Computed values

Al3Ga2Ag in C2/m, no. 12 by r2SCAN -> elastic constant (C44) 29.6 GPa, elastic constant (C55) 28.1 GPa, elastic constant (C66) 8.9 GPa, elastic constant (C15) 0.3 GPa, elastic constant (C25) 0.6 GPa, elastic constant (C35) -2.9 GPa
In2MgLa in P4/mmm, no. 123 by r2SCAN -> elastic constant (C11) 92.5 GPa, elastic constant (C12) 20.7 GPa, elastic constant (C13) 34.6 GPa, elastic constant (C33) 103 GPa, elastic constant (C44) 43.4 GPa, elastic constant (C66) 41.1 GPa
Na4CaSi2Se6 in C2 by r2SCAN -> elastic constant (C44) 14.3 GPa, elastic constant (C55) 21.0 GPa, elastic constant (C66) 18.3 GPa, elastic constant (C15) -0.5 GPa, elastic constant (C25) 2.1 GPa, elastic constant (C35) -1.2 GPa
VZnF5 in C2/c, no. 15 by r²SCAN+U (remark: elastically unstable) -> elastic constant (C46) 12.3 GPa
Y2CoGa2 in C2/m by r2SCAN -> elastic constant (C44) 47.3 GPa, elastic constant (C55) 45.4 GPa, elastic constant (C66) 53.9 GPa, elastic constant (C15) -11.1 GPa, elastic constant (C25) 11.8 GPa, elastic constant (C35) -2.2 GPa
Al4GaPd3Ca2 in P-4m2, no. 115 by r2SCAN -> elastic constant (C11) 111 GPa, elastic constant (C12) 60.6 GPa, elastic constant (C13) 80.8 GPa, elastic constant (C33) 123 GPa, elastic constant (C44) 24.9 GPa, elastic constant (C66) 25.1 GPa
Sc2PtGe in P21/m by r2SCAN -> elastic constant (C11) 204 GPa, elastic constant (C12) 87.1 GPa, elastic constant (C13) 67.1 GPa, elastic constant (C22) 194 GPa, elastic constant (C23) 95.7 GPa, elastic constant (C33) 136 GPa
AlIrMnTi in I-4m2, no. 119 by r2SCAN -> elastic constant (C11) 310 GPa, elastic constant (C12) 47.5 GPa, elastic constant (C13) 133 GPa, elastic constant (C33) 231 GPa, elastic constant (C44) 121 GPa, elastic constant (C66) 17.9 GPa
post-aragonite SrCO3 in Pmmn by r2SCAN (remark: elastically unstable) -> elastic constant (C44) 50.5 GPa, elastic constant (C55) -39.6 GPa, elastic constant (C66) 16.2 GPa
Cu2Pu in Imma, no. 74 by r2SCAN -> elastic constant (C44) 32.8 GPa, elastic constant (C55) 31.2 GPa, elastic constant (C66) 22.4 GPa
Ni6Co2Cr in Fmmm, no. 69 by r2SCAN -> elastic constant (C44) 148 GPa, elastic constant (C55) 151 GPa, elastic constant (C66) 158 GPa
Mg3TeO6 in R-3 by r2SCAN -> elastic constant (C15) 25.8 GPa
IrNiY in Imma, no. 74 by r2SCAN -> elastic constant (C11) 246 GPa, elastic constant (C12) 117 GPa, elastic constant (C13) 141 GPa, elastic constant (C22) 289 GPa, elastic constant (C23) 130 GPa, elastic constant (C33) 232 GPa
LaGaAl2 in Ama2 by r2SCAN -> elastic constant (C11) 154 GPa, elastic constant (C12) 37.6 GPa, elastic constant (C13) 37.6 GPa, elastic constant (C22) 100 GPa, elastic constant (C23) 46.2 GPa, elastic constant (C33) 108 GPa
ZrHoSb in I4/mmm, no. 139 by r²SCAN+rVV10 -> elastic constant (C11) 122 GPa, elastic constant (C12) 74.2 GPa, elastic constant (C13) 52.1 GPa, elastic constant (C33) 178 GPa, elastic constant (C44) 45.7 GPa, elastic constant (C66) 66.3 GPa
ScAl5 in Cmmm by r2SCAN -> elastic constant (C44) 63.3 GPa, elastic constant (C55) 72.7 GPa, elastic constant (C66) 63.2 GPa
La2Pt8As in Amm2 by r2SCAN -> elastic constant (C44) 50.5 GPa, elastic constant (C55) 71.5 GPa, elastic constant (C66) 54.2 GPa
GaYBaS4 in P21/m, no. 11 by r²SCAN+rVV10 (remark: elastically unstable) -> elastic constant (C46) -6.4 GPa
AlRu5Zr2B2 in P4/mbm, no. 127 by r2SCAN -> elastic constant (C11) 400 GPa, elastic constant (C12) 181 GPa, elastic constant (C13) 143 GPa, elastic constant (C33) 438 GPa, elastic constant (C44) 119 GPa, elastic constant (C66) 137 GPa
Cu2Fe2Sr3As4 in P2/c, no. 13 by r2SCAN -> elastic constant (C44) 46.3 GPa, elastic constant (C55) 37.6 GPa, elastic constant (C66) 35.8 GPa, elastic constant (C15) -2.3 GPa, elastic constant (C25) 8.2 GPa, elastic constant (C35) -4.0 GPa
Ca2SrAsN in P4/mmm, no. 123 by r2SCAN -> elastic constant (C11) 141 GPa, elastic constant (C12) 29.5 GPa, elastic constant (C13) 18.0 GPa, elastic constant (C33) 137 GPa, elastic constant (C44) 41.8 GPa, elastic constant (C66) 56.3 GPa
C9H11AlO2Se in P-1, no. 2 by r²SCAN+rVV10 -> elastic constant (C44) 5.0 GPa, elastic constant (C55) 7.4 GPa, elastic constant (C66) 6.7 GPa, elastic constant (C14) -2.7 GPa, elastic constant (C15) -1.3 GPa, elastic constant (C16) 1.3 GPa
Pb3CrLa5 in P-62m, no. 189 by r2SCAN -> elastic constant (C11) 72.3 GPa, elastic constant (C12) 55.2 GPa, elastic constant (C13) 28.8 GPa, elastic constant (C33) 65.6 GPa, elastic constant (C44) 20.3 GPa
alpha-Mg2V2O7 in P21/c by r2SCAN -> elastic constant (C44) 63.7 GPa, elastic constant (C55) 51.2 GPa, elastic constant (C66) 57.4 GPa, elastic constant (C15) 12.6 GPa, elastic constant (C25) 8.5 GPa, elastic constant (C35) 11.7 GPa